Computed values

We ran PBE on CdPdO2 (space group Pmna) and found that its Debye temperature from elastic wave velocities is 250.3 K.

We ran PET-OMAD-S (machine-learned potential) on Rh2SbSe8 (space group P-1) and found that its Debye temperature from elastic wave velocities is 255.0 K.

When tetragonal ordered Al₀.₅In₀.₅P (space group No. 115) is calculated with GFN1-xTB (tight binding), the Debye temperature from elastic wave velocities is 331.7 K.

We ran PBEsol on monoclinic ordered In₀.₄Ga₀.₆As (space group No. 5) and found that its Debye temperature from elastic wave velocities is 280.4 K.